Formula	Symmetry	System	Theory	Remark	Ionisation energy [eV]
(110) Ra2TlTaO6 surface	Fm-3m, cubic	slab thickness = 6.0 Å	PBEsol	-	5.48
AsNbO4	P-1, triclinic	freestanding sheet, 2 ML	HSE06+D3	-	7.11
(010) wurtzite-stannite Ag2ZnGeS4 surface	-	slab thickness = 13.9 Å	r2SCAN	-	5.50
InSnSe3	P-31m	sheet, 2 layers	r²SCAN+rVV10	-	5.83
(11-20) PbVAsO6 surface	P312, trigonal	slab thickness = 7.5 Å	r²SCAN+rVV10	-	7.11
(110) SrHN surface	I4mm, tetragonal	slab thickness = 7.9 Å	r²SCAN+SOC	doubtful: this method may have relaxed the cell to another structure than the given one	2.44
(110) Sr3In2As4 surface	C2/m, monoclinic	slab thickness = 12.1 Å	HSE12s	-	3.92
caesium hexachlororuthenate(IV)	Fm-3m, cubic	(110) face, slab thickness = 14.3 Å	r²SCAN+D3(BJ)	-	5.94
InGa3Te2Se2	Cm, monoclinic	freestanding sheet, 2 ML	r2SCAN	doubtful	5.55
(010) AgCdAlTe3 surface	Cm, monoclinic	slab thickness = 4.4 Å	HSE06	-	5.79
(001) barium triselenide surface	Cmcm, orthorhombic	slab thickness = 8.8 Å	PBEsol	-	4.34
(110) SrScAgSSe2 surface	Cmcm, orthorhombic	slab thickness = 7.7 Å	PBEsol	-	4.90
InGeS3	P-31m, trigonal	freestanding sheet, 2 ML	r²SCAN+D3(BJ)	-	6.49
(100) stannite Cu2CdSiTe4 surface	-	slab thickness = 12.2 Å	PBEsol	-	5.20
Cs3RbNa2As2	P3m1	(11-20) surface, 10.8 Å film	r2SCAN	-	2.39
(100) K2HOBr surface	P2_1/m, monoclinic	slab thickness = 12.6 Å	HSE06	-	5.56
(100) Mg2HgZn2Te5 surface	Imm2, orthorhombic	slab thickness = 8.9 Å	SOGGA	-	5.32
(11-20) YGaSe2 surface	R-3m, rhombohedral	slab thickness = 10.1 Å	PBEsol	-	3.71
(110) silver sesquioxide surface	Fdd2, orthorhombic	slab thickness = 16.2 Å	r²SCAN+D4	-	6.34
Nb3SBr7	P3m1, trigonal	freestanding sheet, 2 ML	TASK	doubtful	6.16
PtOF2	-	point defect Se_{F} (2-fold site) in a sheet, on 1 of 16 sublattice sites	r²SCAN+D3(BJ)-ATM	doubtful	7.75
(100) RbAg2Cl3 surface	Immm, orthorhombic	slab thickness = 8.5 Å	r²SCAN+D3(BJ)	-	5.26
(100) Pb2SSe surface	Pmn2_1, orthorhombic	slab thickness = 4.3 Å	r2SCAN	-	4.96
(100) Zn5SeTe4 surface	I-4m2, tetragonal	slab thickness = 4.2 Å	vdW-DF2	-	5.59